Simulation summary

3C-carborundum, lithium at the carbon position, charge state +3, Li relaxed off-center, resembling an interstitial–vacancy pair, free-carrier scattering neglected | r2SCAN + T-matrix and Boltzmann transport (remark: this method missed its lab check on dopants that give free carriers; the defect's scattering is probably a little low; may not be converged in the phonon mesh) | defect concentration at which κ<sub>latt</sub>(300 K) is 10% below its defect-free value 3.1e+18 per cm³ | defect concentration at which κ<sub>latt</sub>(300 K) is 50% below its defect-free value 6.2e+19 per cm³
C (space group Fd-3m), Cl on C's site, charge -1, 2 unpaired electrons, no free-carrier scattering | r2SCAN + T-matrix and Boltzmann transport (remark: this method missed its lab check on dopants that give free carriers; leaves out scattering by the defect's spin or reorientation) | defect concentration at which κ<sub>latt</sub>(300 K) is 10% below its defect-free value 1.3e+18 per cm³ | defect concentration at which κ<sub>latt</sub>(300 K) is 50% below its defect-free value 1.9e+19 per cm³
wurtzite ZnO (space group P63mc), Sn on Zn's site, charge +2, no free-carrier scattering, averaged over directions | HSE06 (partly with r2SCAN force constants) + T-matrix and Boltzmann transport (remark: the same calculation in r2SCAN missed its lab check on dopants that give free carriers; the defect's scattering is probably a little low; the change in the bonds probably reaches beyond the atoms calculated) | defect concentration at which κ<sub>latt</sub>(300 K) is 10% below its defect-free value 2e+19 per cm³ | defect concentration at which κ<sub>latt</sub>(300 K) is 50% below its defect-free value 3.1e+20 per cm³
beta-gallia (space group C2/m), beryllium at the gallium position, tetrahedral Ga site, -1 charge state, free-carrier scattering neglected, directionally averaged | r2SCAN + T-matrix and Boltzmann transport (remark: this method missed its lab check on dopants that give free carriers; the defect's scattering is probably a little low; the change in the bonds probably reaches beyond the atoms calculated) | defect concentration at which κ<sub>latt</sub>(300 K) is 10% below its defect-free value 1.3e+20 per cm³
aluminium nitride, iron at the aluminum position, charge q = 0, 2S = 5, direction-averaged | HSE06 (partly with r2SCAN force constants) + T-matrix and Boltzmann transport (remark: the same calculation in r2SCAN missed its lab check; leaves out scattering by the defect's spin or reorientation) | defect concentration at which κ<sub>latt</sub>(300 K) is 10% below its defect-free value 9.5e+18 per cm³ | defect concentration at which κ<sub>latt</sub>(300 K) is 50% below its defect-free value 1.7e+20 per cm³
aluminium arsenide, silicon interstitial, +2 charge state, excluding phonon scattering by free carriers | PBEsol (partly with r2SCAN force constants) + T-matrix and Boltzmann transport (remark: the same calculation in r2SCAN missed its lab check on dopants that give free carriers; the defect's scattering is probably a little low) | defect concentration at which κ<sub>latt</sub>(300 K) is 10% below its defect-free value 3.4e+18 per cm³ | defect concentration at which κ<sub>latt</sub>(300 K) is 50% below its defect-free value 5.2e+19 per cm³
rhombohedral IGZO (space group R3m), fluorine interstitial, modeled as ordered, net charge -1 per defect, ignoring phonon scattering by free carriers, mean over all directions | r2SCAN + T-matrix and Boltzmann transport (remark: this method missed its lab check on dopants that give free carriers; the defect's scattering is probably a little low; the real, disordered material conducts heat much less well) | defect concentration at which κ<sub>latt</sub>(300 K) is 10% below its defect-free value 5.5e+19 per cm³
magnesia, iron at the magnesium position, net charge: +1, unpaired electrons: 5, free-carrier scattering omitted | r2SCAN + T-matrix and Boltzmann transport (remark: this method missed its lab check on dopants that give free carriers; the defect's scattering is probably a little low; leaves out scattering by the defect's spin or reorientation) | defect concentration at which κ<sub>latt</sub>(300 K) is 10% below its defect-free value 5.7e+19 per cm³
alpha-aluminium oxide, ruthenium at the aluminum position, -1 charge state, excluding phonon scattering by free carriers, isotropic average | PBEsol (partly with r2SCAN force constants) + T-matrix and Boltzmann transport (remark: the same calculation in r2SCAN missed its lab check on dopants that give free carriers; the defect's scattering is probably a little low) | defect concentration at which κ<sub>latt</sub>(300 K) is 10% below its defect-free value 2.7e+19 per cm³ | defect concentration at which κ<sub>latt</sub>(300 K) is 50% below its defect-free value 4.6e+20 per cm³
β-trisilicon tetranitride, sodium at the silicon position, -3 charge state, excluding phonon scattering by free carriers, isotropic average | PBEsol (partly with r2SCAN force constants) + T-matrix and Boltzmann transport (remark: the same calculation in r2SCAN missed its lab check on dopants that give free carriers; the defect's scattering is probably a little low; this method makes the pure crystal's conductivity far too high; a defect's relative effect may be much too large) | defect concentration at which κ<sub>latt</sub>(300 K) is 10% below its defect-free value 2.5e+18 per cm³ | defect concentration at which κ<sub>latt</sub>(300 K) is 50% below its defect-free value 3.4e+19 per cm³
tetragonal rutile stannic oxide, magnesium at the tin position, -2 charge state, excluding phonon scattering by free carriers, isotropic average | HSE06 (partly with r2SCAN force constants) + T-matrix and Boltzmann transport (remark: the same calculation in r2SCAN missed its lab check on dopants that give free carriers; the defect's scattering is probably a little low) | defect concentration at which κ<sub>latt</sub>(300 K) is 10% below its defect-free value 4e+19 per cm³ | defect concentration at which κ<sub>latt</sub>(300 K) is 50% below its defect-free value 5.8e+20 per cm³
zincblende boron monoarsenide, nickel at the boron position, net charge: -1, unpaired electrons: 2, free-carrier scattering omitted | r2SCAN + T-matrix and Boltzmann transport (remark: this method missed its lab check on dopants that give free carriers; leaves out scattering by the defect's spin or reorientation) | defect concentration at which κ<sub>latt</sub>(300 K) is 10% below its defect-free value 4e+17 per cm³ | defect concentration at which κ<sub>latt</sub>(300 K) is 50% below its defect-free value 4.2e+18 per cm³
zincblende boron monophosphide, P vacancy, +1 charge state, excluding phonon scattering by free carriers | HSE06 (partly with r2SCAN force constants) + T-matrix and Boltzmann transport (remark: the same calculation in r2SCAN missed its lab check on dopants that give free carriers; from a small supercell, whose images affect the defect strongly; a lower structure may have been missed; this charge state may not be the stable one) | defect concentration at which κ<sub>latt</sub>(300 K) is 10% below its defect-free value 1.8e+18 per cm³ | defect concentration at which κ<sub>latt</sub>(300 K) is 50% below its defect-free value 2.6e+19 per cm³
AlSb (space group F-43m), Te on Sb's site, charge +1, no free-carrier scattering | PBEsol (partly with r2SCAN force constants) + T-matrix and Boltzmann transport (remark: the same calculation in r2SCAN missed its lab check on dopants that give free carriers; the defect's scattering is probably a little low) | defect concentration at which κ<sub>latt</sub>(300 K) is 10% below its defect-free value 1.3e+20 per cm³
monoclinic hafnium dioxide, sodium at the hafnium position, -3 charge state, excluding phonon scattering by free carriers, isotropic average | r2SCAN + T-matrix and Boltzmann transport (remark: this method missed its lab check on dopants that give free carriers; the defect's scattering is probably a little low; the host's anharmonic force constants fit less well than usual) | defect concentration at which κ<sub>latt</sub>(300 K) is 10% below its defect-free value 3.9e+19 per cm³ | defect concentration at which κ<sub>latt</sub>(300 K) is 50% below its defect-free value 5.6e+20 per cm³
gallium(III) arsenide, silicon at the gallium position, +1 charge state, excluding phonon scattering by free carriers | r2SCAN + T-matrix and Boltzmann transport (remark: this method missed its lab check on dopants that give free carriers; the defect's scattering is probably a little low) | defect concentration at which κ<sub>latt</sub>(300 K) is 10% below its defect-free value 4.3e+19 per cm³ | defect concentration at which κ<sub>latt</sub>(300 K) is 50% below its defect-free value 8.8e+20 per cm³
c-boron nitride, nickel interstitial, net charge: +2, unpaired electrons: 2, free-carrier scattering omitted | r2SCAN + T-matrix and Boltzmann transport (remark: this method missed its lab check on dopants that give free carriers; the defect's scattering is probably a little low; leaves out scattering by the defect's spin or reorientation; rough, as a distortion around the defect is nearly unstable) | defect concentration at which κ<sub>latt</sub>(300 K) is 10% below its defect-free value 1.8e+18 per cm³ | defect concentration at which κ<sub>latt</sub>(300 K) is 50% below its defect-free value 3e+19 per cm³
diamond-cubic Ge (space group Fd-3m), N on Ge's site, charge -1, no free-carrier scattering | HSE06 (partly with r2SCAN force constants) + T-matrix and Boltzmann transport (remark: the same calculation in r2SCAN missed its lab check on dopants that give free carriers; from a small supercell, whose images affect the defect strongly; the force constants are rough) | defect concentration at which κ<sub>latt</sub>(300 K) is 10% below its defect-free value 2e+19 per cm³ | defect concentration at which κ<sub>latt</sub>(300 K) is 50% below its defect-free value 2.6e+20 per cm³
bixbyite In2O3 (space group Ia-3), Si on In's site, S6-symmetric In site, charge +1, no free-carrier scattering | r2SCAN + T-matrix and Boltzmann transport (remark: this method missed its lab check on dopants that give free carriers; the defect's scattering is probably a little low) | defect concentration at which κ<sub>latt</sub>(300 K) is 10% below its defect-free value 1.3e+20 per cm³
indium(III) arsenide, zirconium at the indium position, +1 charge state, excluding phonon scattering by free carriers | PBEsol (partly with r2SCAN force constants) + T-matrix and Boltzmann transport (remark: the same calculation in r2SCAN missed its lab check on dopants that give free carriers; the defect's scattering is probably a little low; the host's gap nearly or wholly closes in this functional) | defect concentration at which κ<sub>latt</sub>(300 K) is 10% below its defect-free value 1e+19 per cm³ | defect concentration at which κ<sub>latt</sub>(300 K) is 50% below its defect-free value 1.7e+20 per cm³
indium(III) phosphide, P vacancy, +3 charge state, excluding phonon scattering by free carriers | PBEsol (partly with r2SCAN force constants) + T-matrix and Boltzmann transport (remark: the same calculation in r2SCAN missed its lab check on dopants that give free carriers; the defect's scattering is probably a little low; a lower structure may have been missed; this charge state may not be the stable one) | defect concentration at which κ<sub>latt</sub>(300 K) is 10% below its defect-free value 5.8e+17 per cm³ | defect concentration at which κ<sub>latt</sub>(300 K) is 50% below its defect-free value 1.4e+19 per cm³
zinc-blende GaP (space group F-43m), As on P's site, neutral | PBEsol (partly with r2SCAN force constants) + T-matrix and Boltzmann transport (remark: the same calculation in r2SCAN missed its lab check) | defect concentration at which κ<sub>latt</sub>(300 K) is 10% below its defect-free value 1.1e+19 per cm³ | defect concentration at which κ<sub>latt</sub>(300 K) is 50% below its defect-free value 2.2e+20 per cm³
gallium(III) nitride, tin at the gallium position, +1 charge state, excluding phonon scattering by free carriers, isotropic average | HSE06 (partly with r2SCAN force constants) + T-matrix and Boltzmann transport (remark: the same calculation in r2SCAN missed its lab check on dopants that give free carriers; the defect's scattering is probably a little low) | defect concentration at which κ<sub>latt</sub>(300 K) is 10% below its defect-free value 1.9e+19 per cm³ | defect concentration at which κ<sub>latt</sub>(300 K) is 50% below its defect-free value 2.8e+20 per cm³